Simulation summary

[LDA on r2SCAN+rVV10 geometries] free-standing Hf0.5Zr0.5O2 slab (parent phase: polar orthorhombic Pca21, orientation: (101), cation layers: 8), polar axis c, Hf and Zr in alternate planes, 1×2 cell, with 3 × (F⁻ added on the positive face and O replaced by F on the negative face) per 74 Å² cell (remark: not checked against measurements): total energy of the corresponding bulk phase relative to the bulk m-phase (P21/c) = 43.3 meV per cation, vacuum level offset ΔE_vac (positive polar face minus negative polar face) = 0.27 eV
[LDA on r2SCAN+rVV10 geometries] free-standing ZrO2 slab (parent phase: polar orthorhombic Pca21, orientation: (001), cation layers: 4), polar axis c, with 2 H2O taken up on each face per 27 Å² cell, faces named by its polarization as cut (remark: not checked against measurements): total energy of the corresponding bulk phase relative to the bulk m-phase (P21/c) = 40.1 meV per cation
[PBEsol on r2SCAN+rVV10 geometries] unsupported 3-cation-layer HfO2 (001) slab cleaved from the tetragonal P42/nmc phase, indexed on a 3.6 × 3.6 × 5.2 Å cell, bare, held to its symmetry (remark: not checked against measurements): total energy of the corresponding bulk phase relative to the bulk m-phase (P21/c) = 134.8 meV per cation